Computed values

HfSnSe$_{4}$ (P2/m) | r²SCAN+rVV10 | mean net atomic charge of Hf from Bader analysis 2.11 e | mean net atomic charge of Sn from Bader analysis 1.37 e | mean net atomic charge of Se from Bader analysis -0.87 e